Computed values

| compound | symmetry | system | functional | mid-gap defect formation energy in the most favourable chemical-potential limit [eV] |
|---|---|---|---|---|
| RbSr3AsI4 | P21/m | Te on I's site | the study of a defect (r2SCAN, against HSE06's band edges, with one trapped carrier's self-interaction removed) | 0.37 |
| Mo3TeS5 | Cmc21, #36 | H in an interstitial position | the study of a defect (r2SCAN+rVV10, against HSE06's band edges) | 1.76 |
| Rb2LiCuMg2Te4 | C222, #21 | Na substitutional on Mg | the study of a defect (r2SCAN+rVV10, against HSE06's band edges, with one trapped carrier's self-interaction removed) | 0.00 |
| B2AsP | P-4m2, #115 | H in an interstitial position | the study of a defect (r2SCAN, against HSE06's band edges) | 2.99 |
| Sc3ZrRh4SbTe3 | P-43m, #215 | H in an interstitial position | the study of a defect (r2SCAN, against HSE06's band edges) | 1.77 |
| Ag2AuTaTe4 (silver gold tantalum telluride) | P-42m, #111 | H in an interstitial position | the study of a defect (r2SCAN+rVV10, against HSE06's band edges) | 1.51 |
| Mg3Be4Te7 (magnesium beryllium telluride) | P21, #4 | Li substitutional on Be | the study of a defect (r2SCAN, against HSE06's band edges, with one trapped carrier's self-interaction removed) | -0.30 |
| Cu3ScS3 (copper scandium sulfide) | R-3, #148 | H in an interstitial position | the study of a defect (r2SCAN, against HSE06's band edges) | 2.08 |
| Ag2Te4O11 | P-1, #2 | N substitutional on O | the study of a defect (r2SCAN, against HSE06's band edges) | 4.20 |
| Ag3TaTe3Se | Cmc21, #36 | H in an interstitial position | the study of a defect (r2SCAN, against HSE06's band edges) | 1.86 |
| Cu2AlBTe4 | I-4, #82 | H in an interstitial position | the study of a defect (r2SCAN, against HSE06's band edges) | 0.81 |
| Cu2InGaS4 | I-4 | Sb on S's site | the study of a defect (r2SCAN+rVV10, against HSE06's band edges) | 1.26 |